Simulation summary

Task: estimate the r2SCAN result for the W_Al defect in monoclinic yttrium aluminum nitride (YAl3N4) [No. 8] (an ordered alloy, on the 2a site with 4 N neighbours at a mean 1.96 Å).
Answer: distance between W and its nearest neighbor N in the +3 charge state 1.86 Å, W off-site displacement, q = +3 0.08 Å, distance between W and its nearest neighbor N in the +2 charge state 1.87 Å, W off-site displacement, q = +2 0.06 Å, distance between W and its nearest neighbor N in the 0 charge state 1.85 Å and W off-site displacement, q = 0 0.43 Å

Q: What does HSE06 give for the W_B defect in hexagonal boron nitride?
A: The distance between W and its nearest neighbor N in the -1 charge state is 1.95 Å, the W off-site displacement, q = -1 is 1.43 Å, the distance between W and its nearest neighbor N in the -2 charge state is 2.01 Å and the W off-site displacement, q = -2 is 1.45 Å.

Task: estimate the DD-RSH-CAM result for the W_In defect in monoclinic ordered In0.125Al0.875N [No. 8] (an ordered alloy).
Answer: distance between W and its nearest neighbor N in the +3 charge state 1.85 Å, W off-site displacement, q = +3 0.04 Å, distance between W and its nearest neighbor N in the +2 charge state 1.90 Å, W off-site displacement, q = +2 0.07 Å, distance between W and its nearest neighbor N in the +1 charge state 1.96 Å and W off-site displacement, q = +1 0.12 Å

Task: estimate the HSE06 result for the W_Al defect in monoclinic Al7BN8 [No. 8] (an ordered alloy, on the 4b site with 4 N neighbours at a mean 1.90 Å).
Answer: distance between W and its nearest neighbor N in the 0 charge state 1.97 Å, W off-site displacement, q = 0 0.22 Å, distance between W and its nearest neighbor N in the -1 charge state 2.03 Å, W off-site displacement, q = -1 0.31 Å, distance between W and its nearest neighbor N in the -2 charge state 2.10 Å and W off-site displacement, q = -2 0.35 Å

Task: estimate the r2SCAN result for W on Al's site in ScAl7N8 [Cm] (an ordered alloy, on the 2a site with 4 N neighbours at a mean 1.91 Å).
Answer: distance between W and its nearest neighbor N in the -2 charge state 2.05 Å and W off-site displacement, q = -2 0.33 Å

Task: estimate the HSE06 result for the W_Ga defect in hexagonal gallium(III) nitride.
Answer: distance between W and its nearest neighbor N in the +3 charge state 1.86 Å, W off-site displacement, q = +3 0.03 Å, distance between W and its nearest neighbor N in the +2 charge state 1.91 Å, W off-site displacement, q = +2 0.07 Å, distance between W and its nearest neighbor N in the +1 charge state 1.97 Å and W off-site displacement, q = +1 0.10 Å

Task: estimate the DD-RSH-CAM result for the W_i defect in sinoite (disilicon dinitride oxide).
Answer: distance between W and its nearest neighbor N in the -3 charge state 2.23 Å and distance between W and its nearest neighbor Si in the -4 charge state 2.33 Å